First-principles data

[DFT (PBE)] tetragonal TaGeSi in I4mm, +2% axial strain in the [110] direction: lattice constant a = 3.378 Å, lattice constant c = 8.350 Å, density = 9.820 g/cm³, mean distance to the nearest neighbour = 2.731 Å, shortest distance from Si to its first shell of neighbours = 2.719 Å, longest distance from Si to its first shell of neighbours = 2.833 Å
[DFT (PBE)] Al2SbAs in P-4m2: energy of formation = -0.30 eV per atom
[PBE+D4] trigonal Cd2SSe in P3m1, under 0.5 GPa pressure (remark: without LO-TO splitting): top optical phonon = 265 cm⁻¹
[DFT (PBEsol)] hexagonal Fe4S2TeSe in P-6m2: density = 7.598 g/cm³, mean distance to the nearest neighbour = 2.327 Å
[PET-OMat-S (machine-learned potential)] shandite-type Co3InSnS2, (11-20) plane strained biaxially by -1.5%: energy relative to the unstrained cell = 4.650 meV/atom, mean in-plane stress, positive in tension = -3.204 GPa
[r2SCAN+D3(BJ)] orthorhombic WNb2ReS8 in Pmm2, (001) plane strained biaxially by -1%: volume = 18.1 Å³ per atom
[WC] trigonal MgZnO2 in P3m1 (remark: doubtful: it includes the strain energy of another functional's geometry): energy relative to the C2/m structure = 3.97 meV/atom
[DFT (PBEsol)] orthorhombic FeTeS in Pmn2_1: lowest optical phonon at the zone centre (negative if imaginary) = 126.8 cm⁻¹